DFT results

compound & symmetry & case & functional & remark & result & observed \\
\hline
Na3Sr3AsSb2 & P-62m & - & HSE & - & length of lattice vector a 8.140 Å; c-axis length 4.776 Å; density 3.940 g/cm³; average nearest-neighbor distance 3.159 Å; average distance d_avg from Sr to the 11 nearest atoms 3.593 Å & - \\
ordered MgSn₀.₅Si₀.₅N₂ & #121 & uniaxial [100] strain of -4.5% & GGA-PBEsol & - & volume 12 Å^3/atom & - \\
In₂TiCl₆ & #12 & - & rVV10 & - & calculated minimum vertical band gap 1.383 eV & - \\
HfCo₂Cu & #123 & - & BLYP & - & volume 14 Å^3/atom & - \\
Ga₃P₂As & #156 & +3% (0001) biaxial strain & HSE & - & calculated band gap 1.5 eV & - \\
Zr₃RuZn₂ & #123 & - & DFT-LDA & - & density of states within about 0.2 eV of the Fermi energy 0.480 states/eV per atom & - \\
Li₃Lu₂ScSe₆ & #162 & - & r²SCAN & - & density 5.654 g/cm³; average nearest-neighbor distance 2.765 Å; length of lattice vector a 6.757 Å; c-axis length 6.608 Å; mean Se-site bond distance (CN = 6) 2.794 Å & - \\
Sc₂InN & #166 & - & SevenNet-0 (machine-learned potential) & - & G_Hill 44.45 GPa; E_Hill 120.2 GPa; stiffness matrix element C11 216.4 GPa; stiffness matrix element C12 118.5 GPa; stiffness matrix element C13 94.04 GPa; stiffness matrix element C33 181.3 GPa & - \\
TiGeTe & #129 & at the lattice parameters of HfGeTe & MACE-MPA-0 (machine-learned potential) & - & lowest q = 0 optical phonon frequency ν_opt (minus sign if imaginary) 83.55 1/cm & - \\
BaSrAg & #107 & - & WC & - & density of states within about 0.2 eV of the Fermi energy 1.116 states/eV per atom & - \\
PdNiAgIn₂ & #156 & - & PBEsol+DMFT & - & largest screened d-shell local moment in the paramagnetic phase 0.060 Bohr magnetons; largest instantaneous d-shell magnetic moment 0.943 Bohr magnetons; mass enhancement m*/m 1.138 & - \\
tantalum digermanide & #140 & - & r²SCAN & - & density 10.04 g/cm³; average nearest-neighbor distance 2.705 Å; length of lattice vector a 6.308 Å; c-axis length 5.420 Å; mean Ge-site bond distance (CN = 15) 3.134 Å & TaGe2 (CrSi2 type, P6222): density 11.392 g/cm³ (X-ray density) \\
Ge₂N₂O & #36 & uniaxial [010] strain of +2% & GGA-PBEsol & - & ΔE vs. the undeformed cell 2.426 meV atom⁻¹; applied uniaxial stress (σ > 0 for tension) 2.986 GPa & - \\
2H-tungsten(IV) selenide & - & uniaxial [11-20] strain of +0.5% & r2SCAN+D3(BJ) & - & length of lattice vector a 3.301 Å; c-axis length 13.06 Å; density 9.182 g/cm³; average nearest-neighbor distance 2.529 Å; minimum first-shell coordination distance d_min of W 2.529 Å; distance from tungsten to the furthest atom in its first coordination sphere 2.533 Å & unstrained WSe2 (2H, P63/mmc): density 9.4 g/cm³; unstrained WSe2 (hexagonal, P63/mmc): a = 3.29, c = 12.95 Å \\
TaTi₃CN & #8 & - & GGA-PBEsol & - & density of states within about 0.2 eV of the Fermi energy 0.705 states/eV per atom; intraband plasma frequency ωp (isotropic average) 3.787 eV; ρ × λ (directional average) 11.75 10⁻¹⁶ Ω m² & - \\
CaZnAsN & #129 & - & HSE & without LO-TO splitting & highest optical phonon frequency at Γ 774 1/cm & - \\